{"compound": "AsSbSn2Sr", "space_group": "C2/m", "method": "vdW-DF-cx", "energy of mixing from SrSn2Sb2 and SrSn2As2 in the R-3m structure [meV/atom]": 16.08}